First-principles data

Crystal & Space group & Method & Result \\
\hline
La3In2Sn & P-3m1 & r²SCAN & unscreened Drude plasma frequency ħω_p 3.00 eV; lowest bare plasma energy over all polarisations 2.94 eV; lowest-energy plasmon 11.74 eV; localised surface plasmon Q factor (−ε$_1$/ε$_2$) for 633 nm light 0.40; absorptance averaged over the solar spectrum in the opaque limit 39 %; T$_{lum}$ (film thickness 10 nm) 26 % \\
intermetallic La$_5$Al$_4$ & No. 12 & r²SCAN & unscreened Drude plasma frequency ħω_p 2.57 eV; lowest bare plasma energy over all polarisations 2.25 eV; lowest-energy plasmon 11.81 eV; localised surface plasmon Q factor (−ε$_1$/ε$_2$) for 633 nm light 0.20; absorptance averaged over the solar spectrum in the opaque limit 38 %; T$_{lum}$ (film thickness 10 nm) 21 % \\
intermetallic ScMg$_2$Ag$_8$ & No. 12 & r²SCAN & unscreened Drude plasma frequency ħω_p 5.03 eV; lowest bare plasma energy over all polarisations 4.59 eV; lowest-energy plasmon 8.87 eV; localised surface plasmon Q factor (−ε$_1$/ε$_2$) for 633 nm light 0.81; absorptance averaged over the solar spectrum in the opaque limit 28 %; T$_{lum}$ (film thickness 10 nm) 25 % \\
intermetallic Hf$_6$PtSn$_2$ & No. 189 & r²SCAN & unscreened Drude plasma frequency ħω_p 4.10 eV; lowest bare plasma energy over all polarisations 2.02 eV; lowest-energy plasmon 16.06 eV; absorptance averaged over the solar spectrum in the opaque limit 44 %; T$_{lum}$ (film thickness 10 nm) 25 %; width of the hyperbolic region 0.00 eV \\